r²SCAN+D3(BJ) run on NbWS3Se (P21/m), nanosheet, 2L finished: average DOS within approximately ±0.2 eV of the Fermi level = 0.396 states/eV per atom
DFT (r2SCAN) run on In4NAs3 (P-4m2), neutral N interstitial, 32-atom cell finished: maximum atomic displacement in the host lattice = 0.631 Å
WC run on V2Ru2Ga(001) (Cmcm), 8.3 Å thick film finished: average DOS within approximately ±0.2 eV of the Fermi level = 0.898 states/eV per atom
AM05 run on ZrTiGe4O12 (C2), neutral lithium interstitial (Li_i), relative to the pure elements, supercell of 36 atoms (remark: doubtful: it includes the strain energy of another functional's geometry) finished: E_f = -1.31 eV